{"compound": "Hf3Ti3Au2", "space_group": "Pmmm", "system": "1 + 1 superlattice", "method": "PET-OMat-S (machine-learned potential)", "G_VRH [GPa]": 49.30, "Young's modulus (Voigt–Reuss–Hill average) [GPa]": 129.9, "ν (Hill average)": 0.317, "vL (polycrystal) [km s⁻¹]": 3.976, "shear sound speed (polycrystalline) [km s⁻¹]": 2.057, "elastic Debye temperature θD [K]": 256.4}
{"compound": "Co1 Si1", "space_group": "Pmmn", "method": "DFT-HSE06", "total magnetic moment per atom [μB/atom]": 0.36}